Calculated properties

| Formula | Space group | Functional | Mean atomic volume [Å³/atom] |
|---|---|---|---|
| Ba2CuO2Se | P4/mmm | r²SCAN | 20.1 |
| thallium silver niobium selenide (Tl2AgNbSe4) | Fddd | r2SCAN+rVV10 | 29.0 |
| C8H8Ag2N6O11Zn | P-1 | r2SCAN+rVV10 | 10.0 |
| Br2 Cl4 Fr2 Po1 | I4/mmm | r2SCAN+rVV10 | 34.4 |
| Ca-Au-Bi compound CaAuBi2 | P4/nmm | r2SCAN+rVV10 | 26.3 |
| O6 Sb1 Sc1 Yb2 | P21/c | r²SCAN | 12.4 |
| manganese cobalt iridium silicide (Mn4CoIrSi2) | P-4m2 | r²SCAN | 12.0 |
| Tl2InCrBr6 | P21/c | r2SCAN+U+rVV10 | 31.0 |